Calculated properties

unsupported (110) slab of rutile TiO2 (space group P42/mnm) containing 6 cation layers, 2×1 lateral cell (38 Å²), no adsorbates, 2 substitutional Nd at Ti sites and 1 V_O, dopants in the subsurface cation layer; r2SCAN+rVV10 (remark: not checked against measurements); mean change on doping in the bond vectors of cation layer 1 (counted from the face near the dopants): 0.24 Å; mean change on doping in the bond vectors of cation layer 2 (counted from the face near the dopants): 1.11 Å; mean change on doping in the bond vectors of cation layer 3 (counted from the face near the dopants): 0.15 Å; mean change on doping in the bond vectors of cation layer 4 (counted from the face near the dopants): 0.04 Å; mean change on doping in the bond vectors of cation layer 5 (counted from the face near the dopants): 0.02 Å; mean change on doping in the bond vectors of cation layer 6 (counted from the face near the dopants): 0.01 Å
reaction Ir(MeCp)(chd)* + O* → Ir(cyclo[C(CH2)CHCHCHCH])(chd)* + OH* on Ir(111), chd: 1,3-cyclohexadiene; harmonic transition-state theory on optB88-vdW//rev-vdW-DF2 (remark: the same calculation in rev-vdW-DF2 missed its lab check on barriers; an adsorbate's ring lies on the surface, and has nearly left its metal); log10 of the backward rate constant in s⁻¹ (300 °C, per site at unit coverages): -15.3
indium gallium oxide (amorphous, 2 In per 1 Ga), O atom (neighbours In at 2.02 Å (which has 4 O), In at 2.09 Å (5 O), In at 2.12 Å (4 O); 3.28 Å from the defect) at interstitial H (charge -1; as H on metal; nearest metals In at 1.8 Å, In at 2.0 Å, Ga at 2.7 Å, In at 3.5 Å and In at 3.6 Å); LAK on r2SCAN geometries (remark: such values missed their lab check; a learned potential made the glass; usually not the lowest form at this charge; includes a lasting rearrangement of the glass); quadrupole coupling C_Q of ¹⁷O: 5.65 MHz; field-gradient asymmetry η: 0.35
dissociation of adsorbed SiH3Cl into adsorbed SiH2Cl and H on Mo-covered, Si-terminated tetragonal MoSi2(112) (19.4 Mo nm⁻²), surface cell area 1.24 nm²; optB88-vdW//rev-vdW-DF2 (remark: the same calculation in rev-vdW-DF2 missed its lab check on clean surfaces' barriers; the path may rise further; only an estimate, as no saddle converged); energy of the transition state relative to the gas-phase reactant: -0.73 eV
gaseous W(vtms)(CO)4, name: tetracarbonyl(vinyltrimethylsilane)tungsten; ωB97M-V//ωB97X-D3(BJ); W 5d share of the orbital emptied by vertical ionization: 61 %; O 2p share of the orbital emptied by vertical ionization: 18 %; C 2p share of the orbital emptied by vertical ionization: 17 %; root-mean-square radius of the orbital emptied by vertical ionization: 1.9 Å
HCN(ads) → CH(ads) + N(ads) over N-precovered (12.1 per nm²) Al/Sc-terminated Al3Sc(111), surface cell area 1.16 nm²; r2SCAN+rVV10//rev-vdW-DF2 (remark: not checked against measurements; the surface itself rearranges; the layer rearranges into a higher form than its reference, and a lower one may exist; the layer rearranges into a lower form than its reference; the layer has a lower arrangement that the search missed; may include a further rebuilding of the surface); reaction energy (each species adsorbed separately): -1.73 eV
Al3Zr [I4/mmm], unsupported Ø 0.79 nm nanowire with [110] axial orientation, made, D023, Al12Zr4 per 16-atom repeat; RPBE on rescaled r2SCAN geometries (remark: run without spin, though it may be magnetic); density of states at the Fermi level: 0.729 states/(eV atom)
4H-SiC:Al (P63mc, 0.781% of C sites, [Al] = 3.8×10²⁰ cm⁻³), periodic supercell, dopant charge state q = 0, k site next to 4 Si, undoped r2SCAN cell parameters, site point group 3m, SOC not included; TASK on r2SCAN geometries (remark: not checked against measurements); calculated band gap of the undoped host: 2.955 eV
amorphous In-Ga-Zn oxide (In:Ga:Zn = 1:2:1), O atom (bonded to 2 In and 1 Ga; 3.11 Å from the defect) at interstitial H (charge -1; as a hydroxyl; nearest metals Ga at 2.3 Å, Ga at 2.3 Å, Zn at 2.8 Å, Zn at 3.0 Å and In at 3.0 Å); r2SCAN (remark: not checked against measurements; a learned potential made the glass; metals trap two of the electrons, and in HSE06 such forms are almost never as stable as charge +1; includes a lasting rearrangement of the glass; without the cell's charged background, about 0.2 eV higher per unit of positive charge; with the core hole its sign may differ); initial-state O 1s binding-energy shift (relative to its element's mean in the defect-free film): -0.86 eV; initial-state O 1s binding-energy shift (relative to the same atom without the defect): -0.65 eV
freestanding 6-cation-layer (100) slab cleaved from bulk C2/m β-Ga2O3, 1 In on Ga sites per 35 Å² surface cell, in the first cation layer, 2×1 supercell, bare, hkl referred to 12.2 × 3.0 × 5.8 Å; PBEsol on r2SCAN+rVV10 geometries (remark: not checked against measurements); solution energy (taking up bixbyite In2O3 and giving off β-Ga2O3): -0.031 eV per In; change on doping in the vacuum-level step (face near the dopants minus far face): -0.26 eV
bilayer of BiTeCl (Cl-Bi-Te from the bottom) on BiTeCl (Te-Bi-Cl from the bottom) in AbC BcA stacking, stacking listed bottom to top, anions in uppercase; LDA (remark: not checked against measurements); valence band maximum relative to the vacuum above: -5.984 eV; conduction band minimum relative to the vacuum above: -4.289 eV
reaction HfHCpCl2* → HfHCl2* + (Cp)* on Hf/N-terminated HfN(100); harmonic transition-state theory on rev-vdW-DF2 (remark: this method missed its lab check on barriers; DFT didn't follow the whole path); log10 of the forward rate constant in s⁻¹ (200 °C): -1.4; log10 of the forward rate constant in s⁻¹ (300 °C): 1.2; log10 of the forward rate constant in s⁻¹ (400 °C): 3.0; log10 of the backward rate constant in s⁻¹ (300 °C, per site at unit coverages): 6.2
amorphous indium gallium zinc oxide with an atomic ratio of In:Ga:Zn = 3:1:2, O atom (bonded to 1 In and 3 Zn; 3.23 Å from the defect) at an O vacancy with one H 4.0 Å away (charge -1; as H on metal; the missing O was bonded to 2 In and 2 Zn; the metals nearest to the vacant site are In at 1.3 Å, In at 1.7 Å, In at 2.8 Å, Zn at 3.8 Å and Ga at 3.8 Å); HSE06 on r2SCAN geometries (remark: such values missed their lab check; a learned potential made the glass; metals trap two of the electrons, and in HSE06 such forms are almost never as stable as charge +1); quadrupole coupling C_Q of ¹⁷O: -2.70 MHz
bare α-Al2O3(1-102), ordered monolayer of the sulfonic acid C12H26O3S (R-SO3H → RSO3* + H*, R = dodecyl, H* on a surface anion); rev-vdW-DF2 (remark: this kind of calculation missed its lab check); packing density with the lowest energy per molecule (out of 2.74 and 4.11): 4.11 molecules/nm²
indium gallium oxide (amorphous, 1 In per 2 Ga), O atom (bonded to 3 In; 3.55 Å from the defect) at an O vacancy holding two H (charge +2; as one H on metal and a hydroxyl; the missing O was bonded to 3 Ga; nearest metals Ga at 1.8 Å, Ga at 2.3 Å, Ga at 2.7 Å, Ga at 3.0 Å and Ga at 3.0 Å); HSE06 on r2SCAN geometries (remark: such values missed their lab check; a learned potential made the glass); quadrupole coupling C_Q of ¹⁷O: 5.94 MHz
clean Cu(110), surface Cu atom (bonded to 11 Cu, and to Si of the adsorbate; 1.1 Å below the adsorbate-free surface's top heavy atom) beside the adsorbed product of the step SiH4 → SiH3* + H*, coverage = 0.93/nm2; r2SCAN on r2SCAN+rVV10 geometries (remark: the product may have lower forms); Bader charge of Cu (ground state): 0.00 e; Bader charge of Cu (with the core hole, counting its charge): 0.53 e